Calculations on the gas-phase ion-pair formation e⁻ + HMe-amd → CH3NCCH3⁺ + NHMe⁻ + e⁻ (parent molecule: N,N'-dimethylacetamidine) with r2SCAN-D4//ωB97X-D3(BJ) (remark: not checked against measurements) yield a thermochemical threshold energy at 0 K of 9.11 eV. With r2SCAN-D4//ωB97X-D3(BJ), we obtain for gaseous ZrH⁻ (triplet, anion of: zirconium monohydride) (remark: the singlet is spin-contaminated, so the true gap is probably about twice this) an electronic energy of the singlet relative to the triplet of 0.27 eV. With DFT-r2SCAN, we obtain for Mg-doped ZnO (P63mc, 1.39% of Zn sites substituted, 5.9×10²⁰ cm⁻³) (periodic dopants in the neutral charge state, lattice vectors of the r2SCAN-relaxed undoped host, spin-orbit effects omitted) (remark: not checked against measurements) a shift of the valence band edge on doping (aligned at the host's cores) of -0.014 eV, a spectral weight kept by the valence band edge of 99 %, a share of the valence band edge on Mg of 0.0 %, a shift of the conduction band edge on doping (aligned at the host's cores) of 0.020 eV, a spectral weight kept by the conduction band edge of 100 % and a share of the conduction band edge on Mg of 0.3 %. With PBEsol ΔSCF on r2SCAN geometries, we obtain for C on Al's site next to N on O's site in α-Al2O3 [R-3c] (charge -2, atom: Al with 5 O at 1.77 to 2.06 Å and 1 N at 2.10 Å, 2.1 Å from the defect) (remark: such values missed their lab check, which had only other elements) a core-level Al 2p binding-energy shift (relative to the perfect crystal) of -0.65 eV. With DFT-HSE06, we obtain for interstitial oxygen in amorphous InGaZnO4 quenched at 3 K/ps (site forming a peroxide in charge state 0, one O bonded to two Ga (1.93 and 1.94 Å), the other to In (2.25 Å) and Zn (2.38 Å)) (remark: a learned potential made the glass; not checked against measurements, and a related check on crystals missed; a single hole may be bound too weakly; one site in one model) an effective correlation energy U of -0.56 eV. With harmonic transition-state theory on RPBE//rev-vdW-DF2, we obtain for MoOCl4* → MoCl4* + O* on Mo(110) already carrying 5.3 × 10¹⁴ H adatoms/cm² (surface cell area 1.12 nm²) (remark: an adsorbed state may be short-lived; it may split as it lands; the saddle has no imaginary mode on a rigid slab; may be too fast, as any rise to the separated fragments isn't counted) a log10 of the forward rate constant in s⁻¹ (200 °C) of 12.6, a log10 of the forward rate constant in s⁻¹ (300 °C) of 12.6 and a log10 of the forward rate constant in s⁻¹ (400 °C) of 12.6. With ωB97X-D3(BJ), we obtain for gaseous MoCpBr2 (name: dibromo(cyclopentadienyl)molybdenum) a zero-point energy of 2.370 eV. With HSE06 on r2SCAN+rVV10 geometries, we obtain for an unsupported 2-cation-layer (111) slab cleaved from ferroelectric o-HfO2 (Pca21) (polarization along c, 1 F⁻ adsorbed on the positive surface and 1 O replaced by F on the negative surface per 45 Å² cell) (remark: not checked against measurements) a surface energy (mean of both faces, relative to the crystal and free HF and H2O at 0 K) of 0.75 J/m², an energy relative to the bulk monoclinic (P21/c) phase and free HF and H2O at 0 K of 601.3 meV per cation, an energy of the crystal that it was cut from relative to the bulk monoclinic (P21/c) phase of 72.4 meV per cation, an energy change from the bare film (per pair of charges put on the faces, taking up HF and giving off H2O, negative if favorable) of -2.636 eV, a vacuum level at the polarization's positive face minus that at its negative face of 0.68 eV and a change in ionisation energy from the bare film (from the bulk band edge, mean of both faces) of 0.33 eV. With optB88-vdW//r2SCAN+rVV10, we obtain for the reaction HfCl4 → HfCl3* + Cl* at a full inhibitor layer of pyridine (bound by pyridine → C5H4N* + ½ H2; 4.5 per nm²) on clean TiN(100) (1.78 nm² supercell) (remark: not checked against measurements; other bonds change too; the inhibitors move aside, over an unknown barrier) a reaction energy (from the separated reactants to the adsorbed products) of 0.18 eV. Calculations on an O atom (bonded to 2 In and 1 Ga; 2.99 Å from the defect) at an O vacancy (charge 0; the missing O was bonded to 4 In; nearest metals In at 1.7 Å, In at 1.9 Å, In at 2.4 Å, In at 2.7 Å and In at 3.5 Å) in a-In–Ga–Zn–O with cation ratio In:Ga:Zn = 4:1:1 with LAK on r2SCAN geometries (remark: such values missed their lab check; a learned potential made the glass) yield a quadrupole coupling C_Q of ¹⁷O of 4.19 MHz. Calculations on a defect pair of interstitial H and a substitutional Ti impurity at the Si site in β-trisilicon tetranitride [P6_3/m] (charge -2, Cs symmetry, local vibrational mode: the highest of 7) with HSE06 at r2SCAN's lattice yield a harmonic wavenumber (84-site cell, one k-point) of 1747 cm-1. Calculations on the F dopant at the O site of amorphous In-Zn-O with cation ratio In:Zn = 1:5 (O site with d(O–Zn) = 1.98 Å and d(O–In) = 2.09, 2.10 Å in the defect-free cell, εF at CBM, μ = ½E(F2) and ½E(O2)) with DFT-HSE06 (remark: a learned potential made the glass; not checked against measurements; one site in one model) yield a formation energy (charge +1) of -1.64 eV.